Computed values

According to r2SCAN, a Ga atom (bonded to 4 O; to 5 O without the defect; 2.84 Å from the defect) at interstitial H (charge +1; as a hydroxyl; nearest metals Zn at 2.2 Å, Zn at 2.4 Å, In at 2.5 Å, Ga at 2.7 Å and Ga at 2.8 Å) in InGaZnO4 in the amorphous phase (remark: not checked against measurements; a learned potential made the glass; without the cell's charged background, about 0.2 eV higher per unit of positive charge; with the core hole its sign may differ) has a Ga 1s binding energy shift in the initial-state approximation, relative to the Ga mean in the pristine film of 0.03 eV and a Ga 1s binding energy shift without final-state effects, relative to the same atom in the absence of the defect of -0.08 eV.
According to r2SCAN, a Ga atom (bonded to 4 O; 3.31 Å from the defect) at interstitial H (charge -1; as H on metal; nearest metals Ga at 1.6 Å, In at 2.2 Å, Ga at 3.0 Å, Zn at 3.0 Å and Ga at 3.3 Å) in amorphous In-Ga-Zn-O (In:Ga:Zn = 2:3:1) (remark: not checked against measurements; a learned potential made the glass; usually not the lowest form at this charge; includes a lasting rearrangement of the glass; without the cell's charged background, about 0.2 eV higher per unit of positive charge; with the core hole its sign may differ) has a Ga 1s binding energy shift in the initial-state approximation, relative to the Ga mean in the pristine film of -0.10 eV and a Ga 1s binding energy shift without final-state effects, relative to the same atom in the absence of the defect of 0.02 eV.
At the r2SCAN level, a Ga atom (bonded to 4 O; 3.74 Å from the defect) at an O vacancy holding one H (charge -1; as H on metal; the missing O was bonded to 3 Ga; nearest metals Ga at 2.1 Å, Ga at 2.2 Å, Ga at 2.3 Å, Ga at 3.1 Å and Ga at 3.7 Å) in amorphous In-Ga oxide (In:Ga = 1:5) (remark: not checked against measurements; a learned potential made the glass; metals trap two of the electrons, and in HSE06 such forms are almost never as stable as charge +1; includes a lasting rearrangement of the glass; without the cell's charged background, about 0.2 eV higher per unit of positive charge; with the core hole its sign may differ) shows a Ga 1s binding energy shift in the initial-state approximation, relative to the Ga mean in the pristine film of -0.03 eV and a Ga 1s binding energy shift without final-state effects, relative to the same atom in the absence of the defect of 0.04 eV.
According to r2SCAN, a Ga atom (bonded to 4 O; 3.32 Å from the defect) at interstitial H (charge -1; as H on metal; nearest metals In at 1.9 Å, In at 2.0 Å, Ga at 3.2 Å, Ga at 3.3 Å and In at 3.3 Å) in amorphous In-Ga-Zn-O (In:Ga:Zn = 2:1:1) (remark: not checked against measurements; a learned potential made the glass; usually not the lowest form at this charge; without the cell's charged background, about 0.2 eV higher per unit of positive charge; with the core hole its sign may differ) has a Ga 1s binding energy shift in the initial-state approximation, relative to the Ga mean in the pristine film of -0.17 eV and a Ga 1s binding energy shift without final-state effects, relative to the same atom in the absence of the defect of -0.07 eV.
According to r2SCAN, a Ga atom (bonded to 4 O; 3.27 Å from the defect) at interstitial H (charge -1; as a hydroxyl; nearest metals Ga at 2.2 Å, Ga at 2.7 Å, Ga at 3.0 Å, Ga at 3.2 Å and Ga at 3.3 Å) in Ga2O3 in the amorphous phase (remark: not checked against measurements; a learned potential made the glass; metals trap two of the electrons, and in HSE06 such forms are almost never as stable as charge +1; includes a lasting rearrangement of the glass; without the cell's charged background, about 0.2 eV higher per unit of positive charge; with the core hole its sign may differ) has a Ga 1s binding energy shift in the initial-state approximation, relative to the Ga mean in the pristine film of -0.18 eV and a Ga 1s binding energy shift without final-state effects, relative to the same atom in the absence of the defect of -0.19 eV.
At the r2SCAN level, a Ga atom (bonded to 4 O; 3.91 Å from the defect) at interstitial H (charge -1; as H on metal; nearest metals Zn at 1.6 Å, In at 2.0 Å, Zn at 2.8 Å, Zn at 3.5 Å and Zn at 3.6 Å) in amorphous In-Ga-Zn-O (In:Ga:Zn = 2:1:2) (remark: not checked against measurements; a learned potential made the glass; usually not the lowest form at this charge; without the cell's charged background, about 0.2 eV higher per unit of positive charge; with the core hole its sign may differ) shows a Ga 1s binding energy shift in the initial-state approximation, relative to the Ga mean in the pristine film of -0.09 eV and a Ga 1s binding energy shift without final-state effects, relative to the same atom in the absence of the defect of -0.04 eV.
At the r2SCAN level, a Ga atom (neighbours O at 1.81, 1.83, 1.85 and 2.00 Å; nearest metal Ga at 2.83 Å; 2.19 Å from the defect) at an O vacancy (charge +2; the missing O was bonded to 2 In and 1 Ga; nearest metals In at 2.1 Å, In at 2.2 Å, Ga at 2.2 Å, In at 3.2 Å and In at 3.9 Å) in amorphous In-Ga-Zn-O (In:Ga:Zn = 4:1:1) (remark: not checked against measurements; a learned potential made the glass; without the cell's charged background, about 0.2 eV higher per unit of positive charge; with the core hole its sign may differ) shows a Ga 1s binding energy shift in the initial-state approximation, relative to the Ga mean in the pristine film of 0.46 eV and a Ga 1s binding energy shift without final-state effects, relative to the same atom in the absence of the defect of 0.62 eV.
At the r2SCAN level, a Ga atom (bonded to 5 O; 3.80 Å from the defect) at an O vacancy holding two H (charge +2; as one H on metal and a hydroxyl; the missing O was bonded to 2 Ga and 1 Zn; nearest metals Ga at 1.8 Å, Ga at 1.9 Å, Zn at 2.3 Å, Zn at 2.7 Å and Zn at 3.6 Å) in amorphous gallium-zinc oxide (1:2 Ga:Zn) (remark: not checked against measurements; a learned potential made the glass; without the cell's charged background, about 0.2 eV higher per unit of positive charge; with the core hole its sign may differ) shows a Ga 1s binding energy shift in the initial-state approximation, relative to the Ga mean in the pristine film of 0.30 eV and a Ga 1s binding energy shift without final-state effects, relative to the same atom in the absence of the defect of 0.16 eV.